compound, system, theory, remark, ECN_av(Nb), average nearest-neighbor bond length of Nb [Å], average Bader charge on the niobium atoms [e], mean number of cations bound to N, average nearest-neighbor bond length of N [Å], average Bader charge on the nitrogen atoms [e]
a free-standing (-111) film of 6 cation layers cut from monoclinic (P21/c) HfO2, "bare, doped with 1 Nb for Hf and 1 N for O per 44 Å² cell, dopants in the middle layers", r2SCAN+rVV10, not checked against measurements, 6.0, 2.048, 2.76, 4, 2.150, -1.59